We ran DFT-PBEsol on diffusion of the pair of substitutional Al and a vacancy on Ta sites along the Σ13 (31-40) twin boundary in WC-type TaN (remark: not checked against measurements; not relaxed in its magnetic state) and found that its segregation energy from the same defect in bulk TaN (negative if bound) is -1.70 eV.